Calculated properties

crystal & space group & theory & result \\
\hline
ordered Ga$_{0.625}$Al$_{0.375}$P & P3m1 & PET-OMat-S (machine-learned potential) & volume 20.9 Å³/atom \\
Br1 Ca1 O6 Rh1 & P312 & LAK & hole mass (harmonic mean over directions) 2.028 m_e \\